Formula & Case & Theory & Remark & Result \\
\hline
melt-quenched amorphous La$_{40}$O$_{60}$ & Sb replacing La, site-averaged & r²SCAN & the same calculation in HSE06 failed its lab check; a learned potential made the glass & (2+/+) CTL above the VBM 2.47 eV; (+/0) CTL above the VBM 0.79 eV; (0/-) CTL above the VBM 3.17 eV; (2+/0) CTL above the VBM 1.63 eV \\
amorphous Si56Al22Zr22 oxynitride with 22% N & - & r2SCAN+rVV10 & a learned potential made the glass & harmonic vibrational heat capacity per unit mass at 500 K 0.803 kJ/(kg K); harmonic vibrational heat capacity per unit mass at 600 K 0.849 kJ/(kg K) \\
amorphous Si67C25O8 at 2.517 g/cm³ & - & r2SCAN with HSE06's shift & a learned potential made the glass; this method failed a lab check: refractive index & n at 633 nm 3.571 \\
melt-quenched amorphous Ge$_{40}$As$_{26}$Se$_{34}$ & - & r2SCAN+rVV10 & a learned potential made the glass & harmonic vibrational heat capacity per unit mass at 100 K 0.221 kJ/(kg K); harmonic vibrational heat capacity per unit mass at 150 K 0.270 kJ/(kg K); harmonic vibrational heat capacity per unit mass at 200 K 0.293 kJ/(kg K); harmonic vibrational heat capacity per unit mass at 250 K 0.306 kJ/(kg K); harmonic vibrational heat capacity per unit mass at room temperature 0.313 kJ/(kg K); harmonic vibrational heat capacity per unit mass at 400 K 0.321 kJ/(kg K) \\
melt-quenched amorphous 43.9B$_2$O$_3$-40.3SiO$_2$-15.8ZrO$_2$ (mol%) & - & r²SCAN & a learned potential made the glass & dielectric constant κ (static) 4.625 \\
melt-quenched amorphous Si$_{0.45}$Ta$_{0.38}$Al$_{0.17}$O$_{1.097}$N$_{0.672}$ & - & HSE06 & a learned potential made the glass & calculated gap with tail states 3.511 eV \\
melt-quenched amorphous Si$_{0.63}$B$_{0.37}$O$_{0.691}$N$_{0.749}$ & - & r2SCAN+rVV10 & a learned potential made the glass & electronic dielectric constant ε$_{el}$ 3.02; static dielectric constant κ 5.49 \\
melt-quenched amorphous 35ZrO$_2$-31.6HfO$_2$-13Ta$_2$O$_5$-20.3TiO$_2$ (mol%) & - & r2SCAN+rVV10 & a learned potential made the glass; this method failed its lab check; its conductivities tend to be low & Allen–Feldman thermal conductivity κ$_{AF}$ at T = 600 K 1.03 W/mK \\
melt-quenched amorphous Ga$_{25}$Ge$_{40}$Se$_{35}$ & - & r2SCAN+rVV10 & a learned potential made the glass; this method failed its lab check; its conductivities tend to be low & Allen–Feldman thermal conductivity κ$_{AF}$ at T = 600 K 0.300 W/mK \\
melt-quenched amorphous 56.2In$_2$O$_3$-34.4ZnO-9.4WO$_3$ (mol%) & - & r2SCAN with HSE06's shift & a learned potential made the glass & calculated optical gap E$_{opt}$ from Tauc extrapolation 2.392 eV; n at 633 nm 2.127 \\
melt-quenched amorphous 33.3Al$_2$O$_3$-66.7GeO$_2$ (mol%) & - & r2SCAN+rVV10 & a learned potential made the glass; this method failed its lab check; its conductivities tend to be low & Allen–Feldman thermal conductivity κ$_{AF}$ at T = 600 K 1.06 W/mK \\
a-W$_{63}$Mo$_{37}$ & - & r²SCAN & a learned potential made the glass; some cells are partly ordered; this method failed its lab check & total thermal conductivity at room temperature 6.64 W/mK; electron thermal conductivity at room temperature 6.04 W/mK; κ$_{ph}$ at room temperature 0.60 W/mK \\
melt-quenched amorphous Si$_{0.95}$Al$_{0.05}$O$_{0.907}$N$_{0.712}$ & - & r2SCAN+rVV10 & a learned potential made the glass; this method failed its lab check; its conductivities tend to be low & Allen–Feldman thermal conductivity κ$_{AF}$ at T = 100 K 0.438 W/mK; Allen–Feldman thermal conductivity κ$_{AF}$ at T = 150 K 0.672 W/mK; Allen–Feldman thermal conductivity κ$_{AF}$ at T = 200 K 0.847 W/mK; Allen–Feldman thermal conductivity κ$_{AF}$ at T = 250 K 0.978 W/mK; Allen–Feldman thermal conductivity κ$_{AF}$ at T = 400 K 1.22 W/mK; Allen–Feldman thermal conductivity κ$_{AF}$ at T = 500 K 1.30 W/mK \\
melt-quenched amorphous Ge$_{35}$As$_{30}$Se$_{35}$ & - & r²SCAN & a learned potential made the glass & dielectric constant κ (static) 14.317 \\
melt-quenched amorphous Ge$_{13}$Sb$_{14}$Te$_{73}$ & - & r2SCAN with HSE06's shift & a learned potential made the glass; this method failed a lab check: Tauc gap, between like materials & calculated optical gap E$_{opt}$ from Tauc extrapolation 0.518 eV \\
melt-quenched amorphous Si$_{0.69}$Mg$_{0.31}$O$_{1.127}$N$_{0.376}$ & - & r2SCAN+rVV10 & a learned potential made the glass & electronic dielectric constant ε$_{el}$ 2.85; static dielectric constant κ 7.17 \\
amorphous Fe69Co16Sc15 & - & r²SCAN & a learned potential made the glass; some cells are partly ordered & harmonic vibrational heat capacity per unit mass at 500 K 0.444 kJ/(kg K); harmonic vibrational heat capacity per unit mass at 600 K 0.447 kJ/(kg K) \\
melt-quenched amorphous Si$_{0.82}$La$_{0.12}$Al$_{0.06}$O$_{0.801}$N$_{0.739}$ & - & r²SCAN & a learned potential made the glass & dielectric constant κ (static) 9.119 \\
melt-quenched amorphous Si$_{0.55}$B$_{0.23}$Al$_{0.22}$O$_{0.71}$N$_{0.71}$ & - & r2SCAN+rVV10 & a learned potential made the glass & electronic dielectric constant ε$_{el}$ 3.18; static dielectric constant κ 6.64 \\
amorphous Ge18P7Te75 & - & r2SCAN+rVV10 & a learned potential made the glass & harmonic vibrational heat capacity per unit mass at 100 K 0.177 kJ/(kg K); harmonic vibrational heat capacity per unit mass at 150 K 0.199 kJ/(kg K); harmonic vibrational heat capacity per unit mass at 200 K 0.209 kJ/(kg K); harmonic vibrational heat capacity per unit mass at 250 K 0.214 kJ/(kg K); harmonic vibrational heat capacity per unit mass at room temperature 0.217 kJ/(kg K); harmonic vibrational heat capacity per unit mass at 400 K 0.220 kJ/(kg K) \\
melt-quenched amorphous Sb$_{40}$Se$_{28}$S$_{32}$ & - & r2SCAN+rVV10 & a learned potential made the glass & harmonic vibrational heat capacity per unit mass at 500 K 0.301 kJ/(kg K); harmonic vibrational heat capacity per unit mass at 600 K 0.303 kJ/(kg K) \\
melt-quenched amorphous Si$_{0.62}$Ca$_{0.26}$B$_{0.12}$O$_{0.823}$N$_{0.572}$ & - & r2SCAN+rVV10 & a learned potential made the glass & harmonic vibrational heat capacity per unit mass at 500 K 0.944 kJ/(kg K); harmonic vibrational heat capacity per unit mass at 600 K 1.00 kJ/(kg K) \\
amorphous Ta68Sr32 oxide & - & r²SCAN & a learned potential made the glass & dielectric constant κ (static) 17.000 \\
melt-quenched amorphous La$_{20}$Al$_{20}$O$_{60}$ & vanadium replacing Al, site-averaged & HSE06 & this method missed its lab check; a learned potential made the glass & vertical defect level above E$_v$, charge state 0 to +1 1.48 eV; vertical trap depth below the conduction band edge for q = 0 → +1 3.79 eV; vertical defect level above E$_v$, charge state -1 to 0 2.75 eV; vertical trap depth below the conduction band edge for q = -1 → 0 2.51 eV \\
amorphous Zr47Hf29Y19Ti5 oxide & - & r2SCAN+rVV10 & a learned potential made the glass & harmonic vibrational heat capacity per unit mass at 100 K 0.152 kJ/(kg K); harmonic vibrational heat capacity per unit mass at 150 K 0.235 kJ/(kg K); harmonic vibrational heat capacity per unit mass at 200 K 0.301 kJ/(kg K); harmonic vibrational heat capacity per unit mass at 250 K 0.349 kJ/(kg K); harmonic vibrational heat capacity per unit mass at room temperature 0.383 kJ/(kg K); harmonic vibrational heat capacity per unit mass at 400 K 0.426 kJ/(kg K) \\
melt-quenched amorphous 70.1TeO$_2$-24.9WO$_3$-5ZrO$_2$ (mol%) & - & r2SCAN+rVV10 & a learned potential made the glass & electronic dielectric constant ε$_{el}$ 4.57; static dielectric constant κ 26.9 \\
melt-quenched amorphous W$_{25}$O$_{75}$ & Ti replacing W, site-averaged & HSE06 & this method failed its lab check; a learned potential made the glass & (0/-) CTL above the VBM 2.21 eV; (0/-) CTL below the CBM 1.56 eV; (-/2-) CTL above the VBM 1.19 eV; (-/2-) CTL below the CBM 2.58 eV; (0/2-) CTL above the VBM 1.70 eV; (0/2-) CTL below the CBM 2.07 eV \\
melt-quenched amorphous 80SiO$_2$·14.7SrO·2.6Al$_2$O$_3$·2.6B$_2$O$_3$ & - & r2SCAN+rVV10 & a learned potential made the glass & harmonic vibrational heat capacity per unit mass at 100 K 0.261 kJ/(kg K); harmonic vibrational heat capacity per unit mass at 150 K 0.392 kJ/(kg K); harmonic vibrational heat capacity per unit mass at 200 K 0.501 kJ/(kg K); harmonic vibrational heat capacity per unit mass at 250 K 0.592 kJ/(kg K); harmonic vibrational heat capacity per unit mass at room temperature 0.668 kJ/(kg K); harmonic vibrational heat capacity per unit mass at 400 K 0.785 kJ/(kg K) \\
amorphous Ge36Si27Te37 & - & r2SCAN+rVV10 & a learned potential made the glass; this method failed its lab check; its conductivities tend to be low & Allen–Feldman thermal conductivity κ$_{AF}$ at T = 100 K 0.159 W/mK; Allen–Feldman thermal conductivity κ$_{AF}$ at T = 150 K 0.171 W/mK; Allen–Feldman thermal conductivity κ$_{AF}$ at T = 200 K 0.177 W/mK; Allen–Feldman thermal conductivity κ$_{AF}$ at T = 250 K 0.179 W/mK; Allen–Feldman thermal conductivity κ$_{AF}$ at T = 400 K 0.183 W/mK; Allen–Feldman thermal conductivity κ$_{AF}$ at T = 500 K 0.183 W/mK \\
melt-quenched amorphous 32.9Al$_2$O$_3$-41.4SiO$_2$-10B$_2$O$_3$-15.7CaO (mol%) & - & r2SCAN with HSE06's shift & a learned potential made the glass & calculated optical gap E$_{opt}$ from Tauc extrapolation 6.482 eV; n at 633 nm 1.566 \\
melt-quenched amorphous Ga$_{13}$Si$_7$Sb$_{50}$S$_{30}$ & - & r2SCAN+rVV10 & a learned potential made the glass; the alloy has partly unmixed & harmonic vibrational heat capacity per unit mass at 100 K 0.199 kJ/(kg K); harmonic vibrational heat capacity per unit mass at 150 K 0.239 kJ/(kg K); harmonic vibrational heat capacity per unit mass at 200 K 0.261 kJ/(kg K); harmonic vibrational heat capacity per unit mass at 250 K 0.274 kJ/(kg K); harmonic vibrational heat capacity per unit mass at room temperature 0.282 kJ/(kg K); harmonic vibrational heat capacity per unit mass at 400 K 0.292 kJ/(kg K) \\
melt-quenched amorphous Ge$_{18}$Sb$_{17}$Se$_{65}$ & - & r2SCAN+rVV10 & a learned potential made the glass; this method failed its lab check; its conductivities tend to be low & AF thermal conductivity at room temperature 0.147 W/mK; heat diffusivity at room temperature 0.114 mm²/s \\